First-principles data

one oxygen atom introduced into the amorphous Ru46W28N26 structure, mean over cells, without zero-point energy | PBEsol on rescaled r2SCAN geometries (remark: not checked against measurements; leaves out a cell with no converged saddle; for H in metallic glasses such barriers are mostly above the measured ones; a learned potential made the glass) | permeability activation energy E_Φ per atom referenced to ³O2(g) -0.11 eV
amorphous In-Zn oxide (In:Zn = 1:5), O atom (bonded to 4 Zn; 3.22 Å from the defect) at interstitial H (charge -1; as H on metal; nearest metals Zn at 1.6 Å, Zn at 1.7 Å, Zn at 2.9 Å, Zn at 3.2 Å and Zn at 3.2 Å) | r2SCAN meta-GGA (remark: not checked against measurements; a learned potential made the glass; usually not the lowest form at this charge; includes a lasting rearrangement of the glass; without the cell's charged background, about 0.2 eV higher per unit of positive charge; with the core hole its sign may differ) | initial-state O 1s core-level shift (CLS) from the mean O binding energy in the defect-free film -0.51 eV | O 1s BE shift (initial state only, same atom, defective minus pristine) -0.29 eV
GaAlSb2 (P-4m2), Ti on Ga's site, an ordered alloy, with the pure elements as reservoirs | r2SCAN+rVV10 with HSE06 band edges (remark: not checked against measurements) | formation energy with the Fermi level at midgap 0.89 eV | energetically most favorable charge state, Fermi level halfway between VBM and CBM 0.00 e
HZO (No. 4), substitutional S on the O site, an ordered alloy, on the 2a site with 2 Zr + 1 Hf + 1 O neighbours at a mean 2.21 Å | DD-RSH-CAM | minimum S–O interatomic distance in charge state +6 1.53 Å | off-center distance of the S dopant, charge state +6 1.44 Å
aqueous conversion of [TeO(C3H3O4)2(OH)3]⁻ (octahedral, singlet, ligand bound by 2 carboxyl O, protonated at carboxyl O ×2) to [TeO(C3H2O4)(C3H3O4)(OH)2]⁻ (octahedral, singlet, ligand bound by 3 carboxyl O, protonated at carboxyl O), balanced by liquid water; ligand, in any protonation state: malonate | ωB97M-V/SMD//B3LYP-D4 with no outer waters (remark: not checked against measurements) | standard free energy change ΔG° at 25 °C 3.0 kJ mol⁻¹
Hf at the coincidence interface of Cu(111) with N-terminated WC-type TaN(0001), substituting on the most open Cu site, one solute atom per 0.66 nm², matched at 4:3 surface cells, rotated by 30°, TaN strained by -0.6% and -0.6% | r2SCAN meta-GGA (remark: not checked against measurements; an idealized interface, with no sites tried inside the TaN; may depend strongly on the coverage; the two sides sheared, so it depends on the coverage) | segregation energy from substitutional solution in bulk copper (negative when the solute is bound) 0.07 eV
monoclinic zirconium oxide, complex of substitutional Nb on the Zr site and substitutional Cl on the O site, charge +1, spin 1/2, on the O site with 3 Zr at a mean 2.09 Å, about C1 symmetry, nucleus: Cl with 1 Nb at 2.37 Å, 2 Zr at 2.45 to 2.62 Å and 3 O at 2.63 to 2.70 Å, part of the defect, 2.37 Å from the atom with the most spin | PBEsol on HSE06 geometries (remark: the isotropic part lacks core polarization; in a test radical the isotropic part was over 25% off the all-electron value) | isotropic part of the ³⁵Cl hyperfine interaction -4.42 MHz | anisotropic ³⁵Cl hyperfine parameter b (A∥ = a + 2b) 1.60 MHz
hydroxylated (0001) slab of wurtzite ZnO (bridging OH: 5.6 nm⁻²), C atom (in C5H14NOSn; bonded to H, 2 C and Sn) of the adsorbed product of the step O-Sn(iPr)(NMe2)2* + H2O → O-Sn(iPr)(NMe2)(OH)* + HNMe2 (earlier: Sn(iPr)(NMe2)3 binds at O-H and loses NMe2 as HNMe2), coverage 0.92 per nm² | HSE06 ΔSCF on r2SCAN+rVV10 geometries (remark: its lab check passed, but had no case like this; the slab has an unscreened polarization field; the slab's own field lowers the top's lines by roughly 0.2 eV against the substrate's; the product may have lower forms) | BE(C 1s) relative to E_vac of the surface prior to adsorption (single-line experimental calibration) 287.77 eV
3C-silicon carbide (No. 216), complex of substitutional P on the Si site and a C-on-Si antisite, 3C polytype, charge +1, Cs symmetry, local vibrational mode: the highest of 6, mostly of atoms other than the defect's C and P, in a phonon gap | r2SCAN meta-GGA (remark: its lab check passed, but had no case like this) | wave number within the harmonic approximation 721 cm^-1 | harmonic wavenumber for ¹²C → ¹³C substitution at a site 1.69 Å from the C atom of the defect 716 cm^-1
wurtzite ZnS with 33.3% Cd on the cation sublattice, stress-free, one quasi-random Zn32Cd16S48 cell, lowest unconstrained path found for polarization reversal in 48 formula units | r2SCAN meta-GGA (remark: not checked against measurements) | energy barrier for polarization reversal 73.8 meV per formula unit
a shorted capacitor of tetragonal (P4mm) BaTiO3 (001) on SrO-ended SrRuO3(001) and under Au(001), 17 cation planes thick, ending in TiO2, cubic perovskite SrRuO3 and fcc Au strained to fit the film, abrupt single-domain model, polarized away from the top interface, reached by spontaneous reversal from the opposite polarity, at the interface that the polarization points toward | r2SCAN+rVV10 (remark: not checked against measurements) | interface distance d from the film's terminal cations to the electrode's first atomic layer 1.87 Å | intralayer buckling of the electrode's 1st layer 0.13 Å | area-normalized Bader charge of the adjacent half-electrode 0.55 e/nm² | average atoms-in-molecules (AIM) charge q(O) of the film's outermost oxygen -1.32 e | Δz_max of the film's O beyond its outermost cations -0.10 Å
orthorhombic platinum silicide (No. 62), MnP-type structure, axes b < a < c, in tension along [100], other stresses relaxed | r2SCAN meta-GGA (remark: in r2SCAN the structure is unstable, or nearly so, even before it's strained) | true axial stress σ_t under 1% tensile strain 1.92 GPa | true axial stress σ_t under 2.5% tensile strain 4.41 GPa | true axial stress σ_t under 5% tensile strain 6.96 GPa | true axial stress σ_t under 7.5% tensile strain 8.65 GPa | true axial stress σ_t under 10% tensile strain 9.77 GPa | true axial stress σ_t under 11.5% tensile strain 9.81 GPa
W-for-Al substitution at the CSL interface of RuAl(110) and TiN(111) (Ti-terminated), one solute atom per 1.64 nm², matched at 13:21 surface cells, rotated by 11.3°, TiN strained by 1.7% and -1.2% | r2SCAN meta-GGA (remark: not checked against measurements; an idealized interface, with no sites tried inside the TiN; the conductor would break within itself first) | substitutional-solute segregation energy to the RuAl fracture surface from bulk RuAl (negative for favorable segregation) -0.11 eV
Ta2C (P-3m1), Sb migration by the vacancy mechanism, on Ta's site, paired with a vacancy of Ta, rich limits set by the pure elements or spontaneous vacancies, ignoring other compounds | optB86b-vdW on r2SCAN geometries (remark: the same calculation in r2SCAN missed its lab check; diffusion in real samples may be far faster) | activation energy for diffusion including vacancy formation in the tantalum-rich limit 8.43 eV | activation energy for diffusion including vacancy formation in the carbon-rich limit 7.43 eV
cubic tantalum metal (No. 229), randomly distributed Br_Ta substitutional defects, 6.0 per 100 lattice sites | DFT (PBEsol) | crystallographic density D_x 16.4 g cm⁻³ | volume dilatation referred to a perfect lattice of as many sites (uncertain by no less than 0.5 percentage points) 0.8 %
one Pb atom on free-standing monolayer 1T-ZrS2 with one S vacancy in the upper face | r2SCAN+rVV10 (remark: not checked against measurements) | penetration barrier from above, relative to the landing site 3.80 eV | permeation barrier through the sheet from the lower side, relative to the adsorption site where the atom lands 2.84 eV
an adlayer of C2H5 on Al/Ru-terminated RuAl(110), 1.01 nm² cell | optB88-vdW//rev-vdW-DF2 (remark: not checked against measurements) | mean energy of formation per adsorbate from CH4(g) and H2(g) at 7.9 per nm² 1.41 eV | mean energy of formation per adsorbate from CH4(g) and H2(g) at 8.9 per nm² 1.65 eV
gaseous V(NEtMe), name: (ethylmethylamido)vanadium | binary-encounter-Bethe (BEB) theory on G0W0 levels//ωB97X-D3(BJ) (remark: not checked against measurements) | total electron-impact ionization cross section at 50 eV 16.6 Å² | total electron-impact ionization cross section at 70 eV 17.3 Å² | total electron-impact ionization cross section at 100 eV 16.7 Å² | total electron-impact ionization cross section at 200 eV 13.3 Å² | total electron-impact ionization cross section at 500 eV 7.87 Å² | total electron-impact ionization cross section at 1000 eV 4.79 Å²
hexagonal zirconium (No. 194), C interstitial, most stable site, C next to 6 Zr, C taken from diamond | r2SCAN meta-GGA (remark: this method missed its lab check on heats of solution) | solution energy E_sol excluding zero-point energy -1.98 eV
initially unpassivated palladium (111) surface with fluorine adsorbed to an areal density of 22.9 atoms/nm², reaction 1/2 F2(g) → F(surface), 0.79 nm² cell | RPBE//r2SCAN+rVV10 (remark: r2SCAN+rVV10 missed its lab check; a rebuilt layer, which a real surface needn't reach; r2SCAN+rVV10's magnetism here may be an artefact) | cumulative average reaction energy up to this coverage, starting from zero -1.57 eV | avg. reaction energy, initial coverage 15.3 nm⁻², final coverage as stated -1.33 eV
cubic diamond (carbon), substitutional Hf dopant, charge +1, spin 1/2, about Cs symmetry, nucleus: C with 4 C at 1.51 to 1.55 Å, 2.19 Å from the atom with the most spin, mean of 2 alike | r2SCAN on HSE06 geometries (remark: in a test radical the isotropic part was over 25% off the all-electron value) | ¹³C Fermi contact term a 6.84 MHz | ¹³C anisotropic hyperfine parameter b (A∥ = a + 2b) 2.41 MHz
monoclinic hafnium dioxide (No. 14), complex of substitutional Sn on the Hf site and substitutional N on the O site, charge 0, spin 1/2, on the O site with 3 Hf at a mean 2.08 Å, about C1 symmetry, nucleus: Hf with 6 O at 2.03 to 2.23 Å and 1 N at 2.16 Å, 2.16 Å from the atom with the most spin | HSE06 hybrid DFT (remark: this charge is never the stable one; the isotropic part lacks core polarization) | ¹⁷⁷Hf principal hyperfine coupling constant (smallest in magnitude) -22.3 MHz | ¹⁷⁷Hf HFC principal value A_ii (second largest in magnitude) -23.6 MHz | ¹⁷⁷Hf principal hyperfine coupling constant (largest in magnitude) -25.8 MHz
Br-substituted hexagonal MoSi2(10-11) (one Mo site, 1.2 Å below the Si-terminated surface), Br relaxes off the site | r2SCAN+rVV10 on rescaled rev-vdW-DF2 geometries (remark: the same calculation in rev-vdW-DF2 missed its lab check on pure metals; metastable, as the impurity lies lower away from the site; reference state: a host atom moved far off its site) | E_seg (vs. equivalent site 4.6 Å deep, negative when this site is preferred) -5.14 eV
O vacancy with added F near the interface of nitrided SiO2 on the polar faces of 4H-SiC, 0.9 Å into the amorphous SiO2 from interface 1, the Si face, (0001), of 4H-SiC against nitrided SiO2 | HSE06 hybrid DFT (remark: one site in one model; shallow levels aren't counted) | equilibrium charge state for E_F = E_VBM of 4H-SiC 1 e | q at E_F = E_CBM (4H-SiC) -1 e